crystal; system; theory; remark; result
the aqueous cleavage of the Si-O bond of Si(OSiH3)(OH)F-OSiH3 (a cluster model of SiO2) by water (helped by NH3); 3 further explicit waters, etchant at 1 mol/L, associative path; ωB97M-V/C-PCM//B3LYP-D4; this method missed its lab check; "overall free-energy barrier ΔG‡ (25 °C, largest climb from the reactants or any earlier minimum) 53.5 kJ mol⁻¹; per-bond log10 TST rate (rate in s⁻¹) for 1 M etchant at T = 25 °C 3.4"
neutral Si–O bond hydrolysis in Si(OH)3–OSi(OSiH3)3 (SiO2 cluster model) in water; microsolvated by 3 additional waters, in pure water, associative channel; ωB97M-V/C-PCM//B3LYP-D4; this method missed its lab check; "overall free-energy barrier ΔG‡ (25 °C, largest climb from the reactants or any earlier minimum) 85.4 kJ mol⁻¹; lg(k/s⁻¹) per bond from Eyring theory in pure H2O at 25 °C -2.2"
the aqueous cleavage of the Si-Si bond of SiH-Si at a corner of a ten-atom cage cut from silicon and capped with H, as on a (111) face (a cluster model of silicon) by acid hydrolysis with H3O⁺; 3 further explicit waters, etchant at 1 mol/L, an alternative to the lowest path found, dissociative path; ωB97M-V/C-PCM//B3LYP-D4; "this method missed its lab check; rough, as a constrained structure stands in for a saddle; probably too high, as the hydronium must stay beside the bond"; overall free-energy barrier ΔG‡ (25 °C, largest climb from the reactants or any earlier minimum) 212.5 kJ mol⁻¹
aqueous-phase reaction of F⁻ with SiH(SiH3)2-SiH3 (Si cluster model) that breaks the Si-Si bond; 6 additional explicit water molecules, 1 M etchant, direct pathway without adduct formation; r²SCAN-D4/SMD//B3LYP-D4; this method missed its lab check; "overall free-energy barrier ΔG‡ (25 °C, largest climb from the reactants or any earlier minimum) 121.2 kJ mol⁻¹; per-bond log10 TST rate (rate in s⁻¹) for 1 M etchant at T = 25 °C -8.4"
the aqueous cleavage of the Si-N bond of SiH(OH)2-NHSiH3 (a cluster model of silicon nitride) by OH⁻ with N(CH3)4⁺; 3 further explicit waters, etchant at 1 mol/L, its parts already together, associative path; LC-ωPBE-D3(BJ)/SMD//B3LYP-D4; "this method missed its lab check; ωB97M-V's Si-N barriers are far below those from measured etch rates"; "overall free-energy barrier ΔG‡ (25 °C, largest climb from the reactants or any earlier minimum) 60.1 kJ mol⁻¹; common logarithm of the transition-state theory (TST) rate per bond per second with 1 molar pre-associated etchant at 25 °C 2.3"
edge-site SiF2-Si bond of a Si10 cluster model of H-terminated Si(100), oxidized in water by a H2O2 + HF mixture; multi-step oxidation pathway, 3 extra explicit waters, 1 mol L⁻¹ pre-associated etchant; r²SCAN-D4/SMD//B3LYP-D4; this method missed its lab check; "overall free-energy barrier ΔG‡ (25 °C, largest climb from the reactants or any earlier minimum) 33.5 kJ mol⁻¹; common logarithm of the transition-state theory (TST) rate per bond per second with 1 molar pre-associated etchant at 25 °C 6.9"
Si–Ge bond oxidation in Si(GeH3)2F-GeH3 (SiGe model cluster) by aqueous HO2⁻; 3 more waters included explicitly, 1 mol dm⁻³ etchant, oxidation proceeds stepwise; ωB97M-V/SMD//B3LYP-D4; "this method missed its lab check; another of the molecules may react from a side branch more easily; ωB97M-V's barriers for Ge and SiGe are far above those from measured etch rates"; "overall free-energy barrier ΔG‡ (25 °C, largest climb from the reactants or any earlier minimum) 32.0 kJ mol⁻¹; per-bond log10 TST rate (rate in s⁻¹) for 1 M etchant at T = 25 °C 7.2"
Ga–O bond cleavage in the Ga silicate cluster model [Ga(OH)3-OSi(OH)3]⁻ by HF2⁻ in aqueous solution; 3 additional explicit waters, etchant concentration 1 mol/L, via initial coordination of the entering group to the metal; ωB97M-V/C-PCM//B3LYP-D4; "this method missed its lab check; continuum solvation is poor at so high a charge; the metal has fewer neighbors than in many solids, so may react far more easily than its film; the metal may hold too few waters; ωB97M-V's barriers on metals are below measured ones; forms with a further bridge, which can be much lower, were left out"; "overall free-energy barrier ΔG‡ (25 °C, largest climb from the reactants or any earlier minimum) 39.3 kJ mol⁻¹; per-bond log10 TST rate (rate in s⁻¹) for 1 M etchant at T = 25 °C 5.9"
the aqueous cleavage of the Si-N bond of Si(NH2)2(OH)-NHSiH3 (a cluster model of silicon nitride) by HF; 2 further explicit waters, etchant at 1 mol/L, associative path; PBE0-D3(BJ)/SMD//B3LYP-D4; "this method missed its lab check; probably overstates the barrier, as another protonated group would leave first; a deeper minimum may come first, from which it would be higher; ωB97M-V's Si-N barriers are far below those from measured etch rates"; "overall free-energy barrier ΔG‡ (25 °C, largest climb from the reactants or any earlier minimum) 44.8 kJ mol⁻¹; per-bond log10 TST rate (rate in s⁻¹) for 1 M etchant at T = 25 °C 4.9"
cleavage of the Si–H bond in Si(SiH3)3-H (Si cluster model) by aqueous OH⁻; 4 additional explicit water molecules, 1 M etchant, associative mechanism; r²SCAN-D4/SMD//B3LYP-D4; this method missed its lab check; "overall free-energy barrier ΔG‡ (25 °C, largest climb from the reactants or any earlier minimum) 65.1 kJ mol⁻¹; per-bond log10 TST rate (rate in s⁻¹) for 1 M etchant at T = 25 °C 1.4"
Si–N bond cleavage in SiF3-N(CH3)SiH3 (a cluster model of SiCN) by HF2⁻ in aqueous solution; 3 additional explicit water molecules, 1 M etchant, associative mechanism; LC-ωPBE-D3(BJ)/SMD//B3LYP-D4; "this method missed its lab check; ωB97M-V's Si-N barriers are far below those from measured etch rates"; "overall free-energy barrier ΔG‡ (25 °C, largest climb from the reactants or any earlier minimum) 37.8 kJ mol⁻¹; per-bond log10 TST rate (rate in s⁻¹) for 1 M etchant at T = 25 °C 6.2"
Mo–O bond cleavage in MoO2(OH)-OMoO2OH (a cluster model of MoO3) by HF in aqueous solution; 2 additional explicit waters, etchant concentration 1 mol/L, via initial coordination of the entering group to the metal; LC-ωPBE-D3(BJ)/SMD//B3LYP-D4; "this method missed its lab check; the metal has fewer neighbors than in many solids, so may react far more easily than its film; the metal may hold too few waters; ωB97M-V's barriers on metals are below measured ones; forms with a further bridge, which can be much lower, were left out"; "overall free-energy barrier ΔG‡ (25 °C, largest climb from the reactants or any earlier minimum) 46.3 kJ mol⁻¹; per-bond log10 TST rate (rate in s⁻¹) for 1 M etchant at T = 25 °C 4.7"
Si–Si bond breaking in SiF3–SiH2CH3 by HF2⁻ in aqueous medium, a molecular model of carbon-doped silicon; 3 additional explicit water molecules, 1 M etchant, associative mechanism; ωB97M-V/SMD//B3LYP-D4; this method missed its lab check; "overall free-energy barrier ΔG‡ (25 °C, largest climb from the reactants or any earlier minimum) 86.5 kJ mol⁻¹; per-bond log10 TST rate (rate in s⁻¹) for 1 M etchant at T = 25 °C -2.4; log10 k_Eyring (second order, per bond, k in L mol⁻¹ s⁻¹, dilute limit, 25 °C) 0.0"
neutral Al–N bond hydrolysis in Al(OH)2(H2O)–NHAl(OH)2(H2O) (AlN cluster model) in water; extra explicit H2O: 3, medium: pure water, reaction: hydrolysis; ωB97M-V/C-PCM//B3LYP-D4; "this method missed its lab check; the metal has fewer neighbors than in many solids, so may react far more easily than its film; the metal may hold too few waters; ωB97M-V's barriers on metals are below measured ones; forms with a further bridge, which can be much lower, were left out"; "overall free-energy barrier ΔG‡ (25 °C, largest climb from the reactants or any earlier minimum) 49.3 kJ mol⁻¹; lg(k/s⁻¹) per bond from Eyring theory in pure H2O at 25 °C 4.1"
NH3-assisted hydrolysis of the Si–N bond in the silicon nitride cluster model Si(NHSiH3)(NH2)2-NHSiH3 in aqueous solution; 3 additional explicit water molecules, 1 M etchant, associative mechanism; ωB97M-V/C-PCM//B3LYP-D4; "this method missed its lab check; ωB97M-V's Si-N barriers are far below those from measured etch rates"; "overall free-energy barrier ΔG‡ (25 °C, largest climb from the reactants or any earlier minimum) 80.6 kJ mol⁻¹; per-bond log10 TST rate (rate in s⁻¹) for 1 M etchant at T = 25 °C -1.3"
the aqueous cleavage of the Si-N bond of Si(NHSiH3)(NH2)2-NH2 (a cluster model of silicon nitride) by H3PO4 with H3O⁺; 3 further explicit waters, etchant at 1 mol/L, its parts already together, associative path; ωB97M-V/SMD//B3LYP-D4; "this method missed its lab check; ωB97M-V's Si-N barriers are far below those from measured etch rates"; "Gibbs free energy barrier at 25 °C (largest rise from the reactants or any preceding minimum, including off-path minima) 33.4 kJ mol⁻¹; common logarithm of the transition-state theory (TST) rate per bond per second with 1 molar pre-associated etchant at 25 °C 6.9"